Sn₅SSe₄ (space group C2/m, monoclinic); r²SCAN+rVV10; atomic volume: 26.2 Å3/atom
WMoSi₂C₄ (space group P3m1, trigonal), uniaxially strained by +2% along [0001]; DFT-r2SCAN; unit-cell edge length a: 3.085 Å; unit-cell parameter c: 11.26 Å; density: 6.875 g/cc; mean nearest-neighbour distance: 1.932 Å; distance from carbon to the closest atom in its first coordination shell: 1.884 Å; first-shell C bond distance (max.): 2.144 Å
Ni₂PdS₄ (space group Cmmm, orthorhombic), under 12 GPa; DFT (LDA); DOS within ~0.2 eV of E_F: 0.583 states/eV per atom
Mo₄SiGe (space group I422, tetragonal); DFT-HSE06; DOS within ~0.4 eV of E_F: 0.611 states/eV per atom; highest zone-center phonon frequency of the computed cell: 436.4 cm-1; ΔH_mix relative to Mo₂Si (I4/mcm) and Mo₂Ge (I4/mcm): 15.52 meV per atom
Pb₃CdSe₄ (space group C2/m, monoclinic); DFT-HSE06; density: 7.853 g/cc; mean nearest-neighbour distance: 2.941 Å; unit-cell edge length a: 14.17 Å; b-axis lattice constant: 4.278 Å; unit-cell parameter c: 7.440 Å; lattice angle β of the conventional cell: 100.1 deg
Sn3Si7 (space group I-4m2), at 1 GPa; DFT-PBEsol; DOS within ~0.2 eV of E_F: 0.149 states/eV per atom
RhNi₂Sn (space group P4/mmm, tetragonal); DFT-r2SCAN; magnetic moment per atom: 0.26 μB/atom
Ir₂PdGa₃ (space group P4/mmm, tetragonal), [100], [001] shear strain component = +3%; DFT-HSE06; lowest Γ-point phonon frequency excluding acoustic modes (imaginary reported as negative): 44.16 cm-1
Si-III, under biaxial strain of +0.5% in the (110) plane; PET-OMat-S (machine-learned potential) (remark: without LO-TO splitting); highest phonon wavenumber at q = 0 (without LO–TO splitting): 448 cm-1 [experimental value: unstrained Si (diamond, Fd-3m): highest zone-centre phonon 15.56 THz (Raman spectroscopy)]
GaAlB₂N₄ (space group R3m, rhombohedral); DFT-r2SCAN; formation energy: -0.88 eV per atom
zinc-blende BeS, under biaxial strain of -1.5% in the (111) plane; WC; calculated E_gap: 2.81 eV [experimental value: unstrained BeS (F-43m): band gap 5.5 eV]
Zr₅Al (space group Cmmm, orthorhombic); DFT-HSE06 (remark: doubtful: the average over energy may be far from the value at the Fermi level itself, and can even change the other way); DOS within ~0.2 eV of E_F: 0.868 states/eV per atom
CaRhN (space group P4/mmm); PET-MAD-S 1.6 (machine-learned potential); bulk modulus K: 106 GPa
SrCd2O3 (space group Cmmm), on the lattice of SrCu2O3; PBEsol+SOC; DOS within ~0.2 eV of E_F: 0.264 states/eV per atom
AgCuAl₂Se₄ (space group I4̄2m, tetragonal); PET-OMAD-S (machine-learned potential); bulk modulus K: 65 GPa
Ba2ScAsS2O4 (space group I4/mmm); SCAN (remark: doubtful: it includes the strain energy of another functional's geometry); formation energy: -2.15 eV per atom